Simulation summary

We ran RPBE//rev-vdW-DF2 on the reaction Mo((CH3)3CN)2(N(CH3)2)2* → Mo(CH3C(CH2)(CH3)N)((CH3)3CN)(N(CH3)2)2* + H* on Si-terminated tetragonal MoSi2(112) precovered with 3.6 I per nm² (simulation cell of 1.65 nm² in the surface plane) (remark: the barrier may be too high, as the path starts above the reactants' lowest state; the reactant is unbound in this method, so this means little) and found that its E_a from the adsorbed reactant is 2.71 eV. When cleavage of hydrogen from surface-bound CHCHCCHCH, with CHCHCCHC and H both staying adsorbed, on NiAl(100) terminated by aluminum is calculated with optB88-vdW//rev-vdW-DF2 (remark: the same calculation in rev-vdW-DF2 missed its lab check), the E_a from the adsorbed reactant is 2.13 eV. We ran r2SCAN+rVV10//rev-vdW-DF2 on Ti(CH2)(CH3)* → Ti(CH3)* + CH2* on Si/Ti-terminated Ti5Si3(0001) (remark: the same calculation in rev-vdW-DF2 missed its lab check; run without spin, with rev-vdW-DF2's change with spin added; the program warned about an electronic state) and found that its E_a from the adsorbed reactant is 0.04 eV. When the reaction AlI3* → AlI2* + I* on Al/Sc-terminated Al3Sc(111) precovered with 2.5 Me-amd per nm² (2.03 nm² cell, Me-amd: N,N'-dimethylacetamidinate) is calculated with rev-vdW-DF2 (remark: this method missed its lab check on clean surfaces' barriers; an adsorbed state may be short-lived; it may split as it lands), the E_a from the adsorbed reactant is 0.17 eV. When SiHCl3(ad) → SiHCl2(ad) + Cl(ad) on Ni/Si-terminated NiSi(111) precovered with PF3 at 2.6 × 10¹⁴ cm⁻² (simulation cell of 1.16 nm² in the surface plane) is calculated with rev-vdW-DF2 (remark: this method missed its lab check on clean surfaces' barriers; the layer rearranges into a higher form than its reference, and a lower one may exist; the saddle is mainly another motion than the bond's breaking), the E_a from the adsorbed reactant is 0.66 eV, the E_TS − E(separately adsorbed products) is 2.03 eV and the transition-state energy referenced to the vapor-phase reactant is 0.30 eV. We ran RPBE//rev-vdW-DF2 on the reaction Al(CH3)2Cl* → Al(CH3)Cl* + CH3* on Al/Ir-terminated IrAl(110) precovered with 9.8 F per nm² (1.02 nm² cell) (remark: the surface itself rearranges; the layer rearranges into a higher form than its reference, and a lower one may exist; an adsorbed state may be short-lived; it may split as it lands; the layer has a lower arrangement that the search missed; the barrier may be too high, as the path starts above the reactants' lowest state; the saddle has no imaginary mode on a rigid slab; the search may have missed a lower arrangement of the layer; may include a further rebuilding of the surface; an earlier saddle may be higher; further bonds break past the saddle) and found that its E_a from the adsorbed reactant is 0.50 eV. We ran rev-vdW-DF2 on the dissociation of adsorbed CH3CO into adsorbed CH3C and O on Rh(100) (remark: this method missed its lab check) and found that its E_a from the adsorbed reactant is 0.96 eV. We ran r2SCAN+rVV10//rev-vdW-DF2 on COOH* → CO* + OH* on Al/Ru-terminated RuAl(110) (remark: the same calculation in rev-vdW-DF2 missed its lab check; the saddle is mainly another motion than the bond's breaking; the slab's lower magnetic state isn't used) and found that its E_a from the adsorbed reactant is 0.43 eV. When the reaction SiCl4* → SiCl3* + Cl* on Si-terminated MnP-type RhSi(011) (axes b < a < c) precovered with 12.6 Si per nm² (1.58 nm² cell) is calculated with rev-vdW-DF2 (remark: this method missed its lab check on clean surfaces' barriers; the search may have missed a lower arrangement of the layer; the saddle is mainly another motion than the bond's breaking), the E_a from the adsorbed reactant is 0.47 eV and the transition-state energy referenced to the vapor-phase reactant is 0.03 eV. When the reaction Cu(hfac)2* → Cu(hfac)* + hfac* on Al/Cu-terminated η2-CuAl(001) (axes b < c < a) (hfac: hexafluoroacetylacetonate) is calculated with RPBE//rev-vdW-DF2 (remark: it probably has a faster way to split; an earlier saddle may be higher), the E_a from the adsorbed reactant is 0.13 eV and the transition-state energy referenced to the vapor-phase reactant is -2.50 eV. We ran optB88-vdW//rev-vdW-DF2 on the reaction SiH3Cl* → SiH3* + Cl* on Ru/Si-terminated CsCl-type RuSi(110) with 6.2 CO per nm² preadsorbed (simulation cell of 0.97 nm² in the surface plane) (remark: the same calculation in rev-vdW-DF2 missed its lab check on clean surfaces' barriers; it may split as it lands) and found that its E_a from the adsorbed reactant is 0.79 eV. We ran RPBE//rev-vdW-DF2 on the Si3H8* → SiH3SiH2* + SiH3* step on Si-terminated tetragonal-phase WSi2(112) at an Br pre-coverage of 6.4 nm⁻² (simulation cell of 1.24 nm² in the surface plane) (remark: the surface itself rearranges; the layer has a lower arrangement that the search missed; the layer rearranges into a higher form than its reference, and a lower one may exist; DFT didn't follow the whole path; the reactant is unbound in this method, so this means little) and found that its E_a from the adsorbed reactant is 2.96 eV. When the dissociation step H2(a) → 2 H(a) over Ir(211) with an acac surface density of 2.2 nm⁻² (1.82 nm² cell, acac: acetylacetonate) is calculated with optB88-vdW//rev-vdW-DF2 (remark: the same calculation in rev-vdW-DF2 missed its lab check on clean surfaces' barriers; it may split as it lands; the saddle is mainly another motion than the bond's breaking), the E_a from the adsorbed reactant is 0.23 eV. When the decomposition of CH3CH(CH3)OH* to CH3CH(CH3)O* + H* on the (0001) surface of ruthenium precovered with ethylbenzene at 1.3 molecules per square nanometer (1.59 nm² cell, PhEt: ethylbenzene) is calculated with rev-vdW-DF2 (remark: this method missed its lab check on clean surfaces' barriers), the E_a from the adsorbed reactant is 0.57 eV. We ran rev-vdW-DF2 on the reaction H2O* → OH* + H* on Mo(110) precovered with 2.3 acac per nm² (1.75 nm² cell, acac: acetylacetonate) (remark: this method missed its lab check on clean surfaces' barriers; the layer has a lower arrangement that the search missed; the barrier may be too high, as the path starts above the reactants' lowest state) and found that its E_a from the adsorbed reactant is 0.68 eV. We ran RPBE//rev-vdW-DF2 on the reaction HMe-amd* → Me-amd* + H* on Co(0001) (HMe-amd: N,N'-dimethylacetamidine, Me-amd: N,N'-dimethylacetamidinate) (remark: the reactant is unbound in this method, so this means little) and found that its E_a from the adsorbed reactant is 0.27 eV. When the reaction SiH3N(CH3)2* → N(CH3)2* + SiH3* on Si-terminated Mo3Si(110) precovered with 8.9 Cl per nm² (1.35 nm² cell) is calculated with RPBE//rev-vdW-DF2 (remark: the surface itself rearranges; the layer rearranges into a higher form than its reference, and a lower one may exist; the reactant is unbound in this method, so this means little), the E_a from the adsorbed reactant is 4.42 eV. We ran r2SCAN+rVV10//rev-vdW-DF2 on the reaction cyclo[C(CH2)CCHCHCH]* → cyclo[C(CH)CCHCHCH]* + H* on Si-terminated ZrSi2(021) (axes c < a < b) (remark: the same calculation in rev-vdW-DF2 missed its lab check; the barrier may be far too high, as the path may not begin at the reactant's lowest pose) and found that its E_a from the adsorbed reactant is 1.12 eV. We ran r2SCAN+rVV10//rev-vdW-DF2 on the elementary step *Al(CH3CH(CH2)CH3)2F → *Al(CH3CH(CH2)CH3)F + *CH3CH(CH2)CH3 over the Al-terminated Ni2Al3 (10-11) facet (remark: the same calculation in rev-vdW-DF2 missed its lab check) and found that its E_a from the adsorbed reactant is 0.43 eV and its transition-state energy referenced to the vapor-phase reactant is -1.86 eV. When splitting of SiF(CH3)3* into co-products SiF(CH3)2* and CH3* on the (110) face of tungsten is calculated with r2SCAN+rVV10//rev-vdW-DF2 (remark: the same calculation in rev-vdW-DF2 missed its lab check; a lower path, on which other bonds change too, may exist; only an estimate, as no saddle converged), the E_a from the adsorbed reactant is 1.28 eV and the transition-state energy referenced to the vapor-phase reactant is 0.58 eV. We ran optB88-vdW//rev-vdW-DF2 on the dissociation of Si3H8* into SiH3SiH2SiH2* and H* on the Si-terminated HfSi(210) surface (lattice parameters b < c < a) (remark: the same calculation in rev-vdW-DF2 missed its lab check; an adsorbate has partly split) and found that its E_a from the adsorbed reactant is 0.25 eV. We ran r2SCAN+rVV10//rev-vdW-DF2 on the reaction Al(acac)Cl* → AlCl* + acac* on Al/Cu-terminated θ-CuAl2(101) (acac: acetylacetonate) (remark: the same calculation in rev-vdW-DF2 missed its lab check; DFT didn't follow the whole path) and found that its E_a from the adsorbed reactant is 1.28 eV. When the reaction tmm* → CH2C(CH)CH2* + H* on Hf/N-terminated HfN(100) (tmm: trimethylenemethane) is calculated with optB88-vdW//rev-vdW-DF2 (remark: the same calculation in rev-vdW-DF2 missed its lab check), the E_a from the adsorbed reactant is 1.52 eV. We ran optB88-vdW//rev-vdW-DF2 on the reaction H2* → 2 H* on Co/Si-terminated CoSi(100) precovered with 13.7 Si per nm² (simulation cell of 1.17 nm² in the surface plane) (remark: the same calculation in rev-vdW-DF2 missed its lab check on clean surfaces' barriers) and found that its E_a from the adsorbed reactant is 0.71 eV, its E_TS − E(separately adsorbed products) is 1.67 eV and its transition-state energy referenced to the vapor-phase reactant is 0.63 eV. When the reaction SiCl3N(C(CH3)(NCH3))(CH3)* → Me-amd* + SiCl3* on Co/Si-terminated CoSi2(110) (Me-amd: N,N'-dimethylacetamidinate) is calculated with optB88-vdW//rev-vdW-DF2 (remark: the same calculation in rev-vdW-DF2 missed its lab check; a lower, chelated state may have been missed; the saddle is mainly another motion than the bond's breaking), the E_a from the adsorbed reactant is 0.73 eV. When the surface step H2* → 2 H* over Si-terminated NiSi2(111) carrying 15.6 Si per nm² (simulation cell of 1.15 nm² in the surface plane) is calculated with optB88-vdW//rev-vdW-DF2 (remark: the same calculation in rev-vdW-DF2 missed its lab check on clean surfaces' barriers), the E_a from the adsorbed reactant is 1.00 eV, the E_TS − E(separately adsorbed products) is 1.28 eV, the transition-state energy referenced to the vapor-phase reactant is 0.95 eV and the transition-state energy relative to that on the clean surface, both referenced to the gas phase is 0.18 eV. We ran optB88-vdW//rev-vdW-DF2 on the reaction Si3H8* → SiH3SiHSiH3* + H* on Si-terminated PtSi(011) (axes b < a < c) precovered with 3.8 CH3 per nm² (1.58 nm² cell) (remark: the same calculation in rev-vdW-DF2 missed its lab check on clean surfaces' barriers) and found that its E_a from the adsorbed reactant is 0.27 eV, its E_TS − E(separately adsorbed products) is 1.53 eV, its transition-state energy referenced to the vapor-phase reactant is -0.41 eV and its transition-state energy relative to that on the clean surface, both referenced to the gas phase is -0.03 eV. We ran rev-vdW-DF2 on splitting of CHC(O)CCHCHC* into co-products CCHCHCCO* and CH* on the (111) face of platinum (remark: this method missed its lab check) and found that its E_a from the adsorbed reactant is 0.90 eV. When the elementary step cyclo[CH(SiCl)CHCHCHCH]* → cyclo[CH(Si)CHCHCHCH]* + Cl* on ScSi(010) (Sc/Si termination, lattice parameters c < a < b) is calculated with optB88-vdW//rev-vdW-DF2 (remark: the same calculation in rev-vdW-DF2 missed its lab check), the E_a from the adsorbed reactant is 0.00 eV. We ran r2SCAN+rVV10//rev-vdW-DF2 on C2* decomposition to 2 C* over Mo5Si3(110) with Si termination (remark: the same calculation in rev-vdW-DF2 missed its lab check) and found that its E_a from the adsorbed reactant is 1.85 eV. We ran RPBE//rev-vdW-DF2 on Si2Cl6* → 2 SiCl3* at Si-terminated C54-TiSi2(111) covered beforehand by 3.7 CH3CH(CH3)O per square nanometre (simulation cell of 1.36 nm² in the surface plane) (remark: the surface itself rearranges; the barrier may be too high, as the path starts above the reactants' lowest state; the layer rearranges into a higher form than its reference, and a lower one may exist; only an estimate, as no saddle converged; the reactant is unbound in this method, so this means little) and found that its E_a from the adsorbed reactant is 3.01 eV. We ran rev-vdW-DF2 on the Al(CH3)2Cl* → Al(CH3)Cl* + CH3* step on a mixed Al/Co-terminated CoAl(110) slab carrying 6.6 co-adsorbed Cl per nm² (simulation cell of 0.91 nm² in the surface plane) (remark: this method missed its lab check on clean surfaces' barriers; an adsorbed state may be short-lived; the program warned about an electronic state; the layer rearranges into a higher form than its reference, and a lower one may exist) and found that its E_a from the adsorbed reactant is 0.29 eV.